DFT results

Ir(100) with adsorbed CH3C(O)2CHC(CH2)O by rev-vdW-DF2 => minimum adsorbate–surface C–Ir distance 2.10 Å, minimum adsorbate–surface O–Ir distance 2.00 Å, maximum C–C bond distance in the adsorbate 1.55 Å, r_max(C–O), adsorbate-internal bonds 1.48 Å